DFT results

| crystal | case | functional | result |
|---|---|---|---|
| gaseous Gd(C13H32N3Si2)2(C6H16NSi) (C13H32N3Si2 has SMILES CC(C)N=C([N-]C(C)C)N([Si](C)(C)C)[Si](C)(C)C, C6H16NSi has SMILES CC(C)[N-][Si](C)(C)C) | from the crystal, s.g. P21/c, 4 f.u./primitive cell, hypothetical packing copied from the Ce compound | rev-vdW-DF2 | dipole moment 2.72 D; average Gd–N bond length 2.365 Å |
| gaseous Mo((CH3)3CNH)((CH3)3CN)Cl2I | - | ωB97X-D3(BJ) | dipole moment 5.90 D |
| gaseous Rh(CH3CH2O)(chd) | chd: 1,3-cyclohexadiene | ωB97X-D3(BJ) | dipole moment 2.69 D |
| gaseous Ti(CH3)2Br2 | - | ωB97X-D3(BJ) | dipole moment 2.17 D |
| gaseous Ti(CH3O)(CH3)2Cp | - | ωB97X-D3(BJ) | dipole moment 1.93 D |
| gaseous YEt2(NH2) | name: amidodiethylyttrium | ωB97M-V without VV10//ωB97X-D3(BJ) | dipole moment 1.39 D |
| gaseous Lu(C15H26NSi)(C4H14NSi2)2 (C15H26NSi has SMILES Cc1c(C)c(C)[c-]([Si](C)(C)N2CCCC2)c1C, C4H14NSi2 has SMILES C[SiH](C)[N-][SiH](C)C) | from the solid, SG P21/c, 4 formula units in the primitive cell | rev-vdW-DF2 | dipole moment 4.82 D; average Lu–N bond length 2.324 Å; average Lu–C bond length 2.632 Å |
| gaseous Fe(C8H7)(C5H5) (C8H7 has SMILES CC#Cc1ccc[cH-]1) | from the crystal with space group P-1, 4 formula units per primitive cell | rev-vdW-DF2 | dipole moment 0.39 D; average Fe–C bond length 2.034 Å |
| gaseous WBrCl5 | - | ωB97X-D3(BJ) | dipole moment 0.23 D |
| gaseous GeCl3OOH | - | ωB97X-D3(BJ) | dipole moment 1.45 D |
| gaseous TiCl3(dmae) | name: trichloro(2-dimethylaminoethoxo)titanium | ωB97M-V without VV10//ωB97X-D3(BJ) | dipole moment 7.05 D |
| gaseous B(OCH3)3 | - | ωB97X-D3(BJ) | dipole moment 0.00 D |